Simulation summary

ordered Ta<sub>0.8</sub>Nb<sub>0.2</sub>Se<sub>2</sub> in R3m; r2SCAN+rVV10; magnetisation 0.14 T; spin polarisation at Fermi level -46 %
HfRuTe in F-43m; DFT-r2SCAN; distance to the next valence band 0.00 eV
MnPd<sub>4</sub>Au<sub>7</sub> in P-1; DFT-r2SCAN; elastic constant (C11) 217 GPa; elastic constant (C12) 133 GPa; elastic constant (C13) 123 GPa; elastic constant (C22) 216 GPa; elastic constant (C23) 128 GPa; elastic constant (C33) 236 GPa
GdNiGa4 in Cmcm; DFT-r2SCAN; log moment slope with log volume 0.05; hydrostatic bulk modulus 95.0 GPa
YCu<sub>6</sub>In<sub>6</sub> in Immm; DFT-r2SCAN; absorption of a small sphere in water (400 to 700 nm) 11 μm²/μm³; absorption of a small sphere in water (700 to 1350 nm) 4.6 μm²/μm³
FrNiTiOF5 in Imma; r2SCAN+U; energy above hull 14 meV/atom; density 5.26 g/cm³; formation energy with spin-orbit coupling -3.049 eV/atom
Hf<sub>2</sub>AlGe<sub>4</sub> in P-4m2; DFT-r2SCAN (remark: metallic, and in good metals electrons carry most of the heat); bulk over shear modulus 1.78; longitudinal sound speed 4.71 km/s; transverse sound speed 2.67 km/s; mean sound speed 2.97 km/s; Debye temperature 334 K; minimum lattice thermal conductivity 0.80 W/(m K)
Rb<sub>3</sub>LiPa<sub>2</sub>S<sub>6</sub> in C2/m; r2SCAN+rVV10; volume 28 Å³ per atom
V<sub>5</sub>CP<sub>2</sub> in Pbam; DFT-r2SCAN; unscreened plasma energy of free electrons 2.53 eV; least unscreened plasma energy over polarisations 2.10 eV; lowest plasmon 21.74 eV; plasmonic quality −ε1/ε2 at 633 nm 0.01; sunlight absorbed by an opaque piece 39 %; daylight through a 10 nm film 17 %
Cs3Sr2UTe6 in C2/m; r2SCAN+rVV10; volume 42 Å³ per atom
Co<sub>8</sub>NiSi<sub>4</sub>B<sub>2</sub> in I-42m; DFT-r2SCAN; states at the Fermi level 0.28 per eV per atom
Pb2PdUS5 in Cmc21; DFT-r2SCAN; largest spin moment within a sphere 1.27 μB; mean spin splitting in the top 1 eV of filled states 0.009 eV; mean spin splitting in the bottom 1 eV of empty states 0.002 eV; best other order less best altermagnet 0.7 meV per magnetic atom
La<sub>3</sub>Ag<sub>2</sub>In in P4/mmm; DFT-r2SCAN (remark: metallic, and in good metals electrons carry most of the heat); bulk over shear modulus 2.94; longitudinal sound speed 3.27 km/s; transverse sound speed 1.58 km/s; mean sound speed 1.78 km/s; Debye temperature 173 K; minimum lattice thermal conductivity 0.38 W/(m K)
BaMo(BO<sub>3</sub>)<sub>2</sub> in P-1; r2SCAN+U; bulk modulus 103 GPa
La<sub>2</sub>Ru<sub>2</sub>Al in Cmce, 99Ru Mössbauer resonance; DFT-r2SCAN; isomer shift against Ru metal (Ru) -0.11 mm/s; quadrupole coupling (Ru) -1.26 mm/s; field gradient Vzz (Ru) -16.2 ×10²¹ V/m²; field gradient's asymmetry (Ru) 0.55
Ba<sub>2</sub>PdSn<sub>3</sub> in Fmmm; DFT-r2SCAN; elastic constant (C11) 95.0 GPa; elastic constant (C12) 21.8 GPa; elastic constant (C13) 41.8 GPa; elastic constant (C22) 53.0 GPa; elastic constant (C23) 19.9 GPa; elastic constant (C33) 95.4 GPa
cubic RbBH<sub>4</sub> in F-43m; DFT-r2SCAN; field gradient Vzz (Rb) 0.00 ×10²¹ V/m²; field gradient Vzz (B) 0.00 ×10²¹ V/m²; field gradient Vzz (H) 1.79 ×10²¹ V/m²; field gradient's asymmetry (H) 0.00; quadrupole coupling size (H) 0.123 MHz; highest NQR line (H) 0.093 MHz
AlCrTiO<sub>6</sub> in P4<sub>2</sub>nm; r2SCAN+U; resistivity times mean free path along worst axis 712 ×10⁻¹⁶ Ω m²; spin polarisation of current 100 %
La<sub>4</sub>Pd<sub>3</sub>Sn in Pmm2; DFT-r2SCAN; states at Fermi level with spin-orbit coupling 0.66 per eV per atom
C5H12BrNO in P21/m; r2SCAN+rVV10; mean Bader charge (C) 0.34 e; mean Bader charge (H) 0.10 e; mean Bader charge (O) -1.11 e; mean Bader charge (N) -1.09 e; mean Bader charge (Br) -0.75 e
Co<sub>2</sub>P<sub>3</sub>O<sub>10</sub> in P-1; DFT-HSE06; calculated band gap 1.4 eV
Sn(SCN)2 in P-1; r2SCAN+rVV10; mean Bader basin volume (Sn) 24.2 Å³; mean Bader basin volume (C) 10.8 Å³; mean Bader basin volume (N) 18.3 Å³; mean Bader basin volume (S) 27.0 Å³
C<sub>14</sub>H<sub>20</sub>N<sub>2</sub>NiO<sub>8</sub>S<sub>2</sub> in P-1; r2SCAN+rVV10; mean Bader charge (N) -1.33 e; mean Bader charge (H) 0.31 e; mean Bader charge (Ni) 1.33 e; mean Bader charge (C) 0.35 e; mean Bader charge (O) -1.26 e; mean Bader charge (S) 0.16 e
Hf<sub>2</sub>Ti<sub>3</sub>Sb<sub>2</sub> in C2/m; DFT-r2SCAN; mean Bader charge (Hf) 0.65 e; mean Bader charge (Ti) 0.71 e; mean Bader charge (Sb) -1.71 e